Simulation summary

Task: estimate the r²SCAN result for MnP-type IrSi in Pnma.
Answer: mass per unit volume 12.95 g/cm3, signed distance to the hull of all other phases (positive above) -29 meV atom⁻¹, cohesive energy 6.61 eV per atom and density of states at the Fermi level 0.36 per eV per atom
Experiment gives it a density of 13.067 g/cm³ (MnP type, X-ray density).

Q: What does r2SCAN+U give for LaCoO₃ in C2/c?
A: The mass per unit volume is 6.88 g/cm3.
In experiments on LaCoO3 (R-3c), the density is 7280 kg/m³ (298 K, from lattice constants).

Task: estimate the r²SCAN result for Pb5Sn4Te10 in R-3m.
Answer: mass per unit volume 7.14 g/cm3, signed distance to the hull of all other phases (positive above) 33 meV atom⁻¹, cohesive energy 2.97 eV per atom and density of states at the Fermi level 0.53 per eV per atom

Q: What does GGA-PBE give for YCo2Si2 in I4/mmm?
A: The mass per unit volume is 5.95 g/cm3, the signed distance to the hull of all other phases (positive above) is -84 meV atom⁻¹, the cohesive energy is 5.50 eV per atom and the density of states at the Fermi level is 0.55 per eV per atom.

Q: What does r²SCAN give for CeTaC₂ in C2/m?
A: The mass per unit volume is 10.02 g/cm3, the signed distance to the hull of all other phases (positive above) is -7 meV atom⁻¹, the cohesive energy is 7.34 eV per atom and the density of states at the Fermi level is 0.57 per eV per atom.

Task: estimate the r2SCAN+rVV10 result for Lu4C2PI in P-6m2.
Answer: mass per unit volume 9.40 g/cm3, signed distance to the hull of all other phases (positive above) 26 meV atom⁻¹, cohesive energy 5.89 eV per atom and density of states at the Fermi level 0.08 per eV per atom

Task: estimate the r2SCAN+rVV10 result for ThSnI₆ in P3̄1c.
Answer: mass per unit volume 5.32 g/cm3, signed distance to the hull of all other phases (positive above) 39 meV atom⁻¹ and cohesive energy 3.35 eV per atom

Q: What does r²SCAN give for antiperovskite Co₃AlC?
A: The mass per unit volume is 6.97 g/cm3, the signed distance to the hull of all other phases (positive above) is 112 meV atom⁻¹, the cohesive energy is 5.18 eV per atom and the density of states at the Fermi level is 0.35 per eV per atom.

Q: What does r²SCAN give for clinopyroxene CaZnGe₂O₆?
A: The mass per unit volume is 4.82 g/cm3, the signed distance to the hull of all other phases (positive above) is 10 meV atom⁻¹ and the cohesive energy is 4.99 eV per atom.

Q: What does r²SCAN give for CaHfSiO₅ in C2/c?
A: The mass per unit volume is 5.35 g/cm3, the signed distance to the hull of all other phases (positive above) is 7 meV atom⁻¹ and the cohesive energy is 6.88 eV per atom.

Task: estimate the r²SCAN result for chalcopyrite NaPN2 in I-42d.
Answer: mass per unit volume 3.17 g/cm3, signed distance to the hull of all other phases (positive above) -210 meV atom⁻¹ and cohesive energy 4.31 eV per atom

Task: estimate the r2SCAN+U result for Sr₂CrNpO₆ in I4/m.
Answer: mass per unit volume 6.94 g/cm3 and signed distance to the hull of all other phases (positive above) -3 meV atom⁻¹